{"formula": "cubic BaTaO3", "sg": "Pm-3m", "xc": "MACE-MPA-0 (machine-learned potential)", "volume [Å³ per atom]": 14.1}
{"formula": "Cd3Se2Te", "sg": "Fdd2", "case": "(010) surface, 19.8 Å film", "xc": "r²SCAN", "ionization potential [eV]": 5.80}
{"formula": "anti-ThCr2Si2-type La2BiO2", "case": "cadmium-on-bismuth substitution, 1 in 5", "xc": "PET-OMat-S (machine-learned potential)", "substitution energy [eV]": 0.72}
{"formula": "Cs2ScCoBr6", "sg": "P-3m1", "xc": "MACE-MPA-0+D3(BJ) (machine-learned potential)", "elastic constant C44 [GPa]": 5.44, "Poisson's ratio (Hill average)": 0.278, "longitudinal speed of sound in a polycrystal [km/s]": 2.314, "transverse speed of sound in a polycrystal [km/s]": 1.284, "elastic Debye temperature [K]": 134.2}
{"formula": "trigonal MnPd2O6", "sg": "P-31m", "xc": "r2SCAN+rVV10", "net magnetic moment [μB per atom]": 0.33}
{"formula": "monoclinic BaNi2P3", "sg": "P21/c", "xc": "PET-OMat-S (machine-learned potential)", "bulk modulus [GPa]": 75}
{"formula": "Be2Re", "case": "(10-10) film, about 11 Å thick, with Ga for the outermost Be", "xc": "GGA-PBEsol", "density of states within about 0.2 eV of the Fermi level [states/eV per atom]": 0.436}
{"formula": "(100) monoclinic CoNi4Al5 surface", "sg": "C2/m", "case": "11.7 Å film", "xc": "GGA-PBEsol", "surface energy [J/m²]": 2.17}
{"formula": "tetragonal LaSn2O6", "sg": "I-42m", "xc": "GGA-PBEsol", "density of states within about 0.4 eV of the Fermi level [states/eV per atom]": 0.739}
{"formula": "(11-20) rhombohedral WTi2VC4 surface", "sg": "R3m", "case": "6.0 Å film", "xc": "HSE12s", "work function [eV]": 4.08}
{"formula": "CaZn2Al2", "sg": "I4/mmm", "case": "(100) surface, 6.1 Å film", "xc": "HSE", "work function [eV]": 3.77}
{"formula": "Cs2HOCl", "case": "(010)-oriented film, about 9 Å thick (on the ordered crystal's own axes), with Tl for the outermost Cs", "xc": "r²SCAN", "electron affinity [eV]": 0.85}